Calculated properties

the gas-phase ion-pair formation e⁻ + Me2S → SMe⁺ (rearranged) + CH3⁻ + e⁻ (parent molecule: dimethyl sulfide) was studied in r²SCAN-D4//ωB97X-D3(BJ) (remark: not checked against measurements), where its thermochemical threshold energy at 0 K equals 10.96 eV. Within CCSD(T)//ωB97X-D3(BJ), the gas-phase dissociative electron attachment e⁻ + In(MeCp)Me → In(MeCp) + CH3⁻ (remark: not checked against measurements) is found to have a thermochemical threshold energy at 0 K of 0.13 eV.